Ti6Nb2CN7 in R-3m, rhombohedral, spin-orbit: if heavy | r2SCAN meta-GGA | logarithmic mean energy of the phonons that couple in r2SCAN, with any correction for spin-orbit coupling: 27.2 meV | London penetration depth without defects in r2SCAN, with any correction for spin-orbit coupling: 45 nm | coherence length without defects in r2SCAN, with any correction for spin-orbit coupling: 22 nm | spread of the superconducting gap over the Fermi surface in r2SCAN, with any correction for spin-orbit coupling: 37 % | product of λ and the phonons' mean square energy in r2SCAN, with any correction for spin-orbit coupling: 1277 meV²
Nb5P3 in I4/mcm, spin-orbit: if heavy | r2SCAN meta-GGA | logarithmic mean energy of the phonons that couple in r2SCAN, with any correction for spin-orbit coupling: 16.2 meV | London penetration depth without defects in r2SCAN, with any correction for spin-orbit coupling: 92 nm | coherence length without defects in r2SCAN, with any correction for spin-orbit coupling: 11 nm | spread of the superconducting gap over the Fermi surface in r2SCAN, with any correction for spin-orbit coupling: 19 % | product of λ and the phonons' mean square energy in r2SCAN, with any correction for spin-orbit coupling: 511 meV²
V5MoGe2 in P-4m2, tetragonal, spin-orbit: if heavy | r2SCAN meta-GGA | logarithmic mean energy of the phonons that couple in r2SCAN, with any correction for spin-orbit coupling: 23.5 meV | London penetration depth without defects in r2SCAN, with any correction for spin-orbit coupling: 97 nm | coherence length without defects in r2SCAN, with any correction for spin-orbit coupling: 6 nm | spread of the superconducting gap over the Fermi surface in r2SCAN, with any correction for spin-orbit coupling: 39 % | product of λ and the phonons' mean square energy in r2SCAN, with any correction for spin-orbit coupling: 694 meV²
ScSe in P6_3/mmc, hexagonal, spin-orbit: if heavy | r2SCAN meta-GGA | logarithmic mean energy of the phonons that couple in r2SCAN, with any correction for spin-orbit coupling: 18.5 meV | product of λ and the phonons' mean square energy in r2SCAN, with any correction for spin-orbit coupling: 149 meV²
PdAl2 in Fm-3m, cubic, spin-orbit: if heavy | r2SCAN meta-GGA | logarithmic mean energy of the phonons that couple in r2SCAN, with any correction for spin-orbit coupling: 17.8 meV | London penetration depth without defects in r2SCAN, with any correction for spin-orbit coupling: 27 nm | coherence length without defects in r2SCAN, with any correction for spin-orbit coupling: 2788 nm | product of λ and the phonons' mean square energy in r2SCAN, with any correction for spin-orbit coupling: 239 meV²
LaCoBN in P4/nmm, spin-orbit: if heavy | r2SCAN meta-GGA | logarithmic mean energy of the phonons that couple in r2SCAN, with any correction for spin-orbit coupling: 23.2 meV | product of λ and the phonons' mean square energy in r2SCAN, with any correction for spin-orbit coupling: 363 meV²
Mo3B4 in Immm, orthorhombic, spin-orbit: if heavy | r2SCAN meta-GGA | logarithmic mean energy of the phonons that couple in r2SCAN, with any correction for spin-orbit coupling: 25.5 meV | London penetration depth without defects in r2SCAN, with any correction for spin-orbit coupling: 44 nm | coherence length without defects in r2SCAN, with any correction for spin-orbit coupling: 33 nm | spread of the superconducting gap over the Fermi surface in r2SCAN, with any correction for spin-orbit coupling: 49 % | product of λ and the phonons' mean square energy in r2SCAN, with any correction for spin-orbit coupling: 1064 meV²
Ba3Pd2S in Cmmm, orthorhombic, spin-orbit: if heavy | r2SCAN meta-GGA | logarithmic mean energy of the phonons that couple in r2SCAN, with any correction for spin-orbit coupling: 6.4 meV | product of λ and the phonons' mean square energy: 12 meV²
ZnAl4 in I4/m, tetragonal, spin-orbit: if heavy | r2SCAN meta-GGA | logarithmic mean energy of the phonons that couple in r2SCAN, with any correction for spin-orbit coupling: 23.0 meV | London penetration depth without defects in r2SCAN, with any correction for spin-orbit coupling: 20 nm | coherence length without defects in r2SCAN, with any correction for spin-orbit coupling: 2325 nm | product of λ and the phonons' mean square energy in r2SCAN, with any correction for spin-orbit coupling: 322 meV²
TcRu5B12 in P-62m, hexagonal, spin-orbit: if heavy | r2SCAN meta-GGA | logarithmic mean energy of the phonons that couple in r2SCAN, with any correction for spin-orbit coupling: 30.7 meV | product of λ and the phonons' mean square energy in r2SCAN, with any correction for spin-orbit coupling: 485 meV²
Sc3AlO in Pm-3m, cubic, spin-orbit: if heavy | r2SCAN meta-GGA | logarithmic mean energy of the phonons that couple in r2SCAN, with any correction for spin-orbit coupling: 25.3 meV | London penetration depth without defects in r2SCAN, with any correction for spin-orbit coupling: 63 nm | coherence length without defects in r2SCAN, with any correction for spin-orbit coupling: 693 nm | product of λ and the phonons' mean square energy in r2SCAN, with any correction for spin-orbit coupling: 368 meV²
Sr2Rh in I4/m, tetragonal, spin-orbit: if heavy | r2SCAN meta-GGA | logarithmic mean energy of the phonons that couple in r2SCAN, with any correction for spin-orbit coupling: 8.9 meV | product of λ and the phonons' mean square energy in r2SCAN, with any correction for spin-orbit coupling: 24 meV²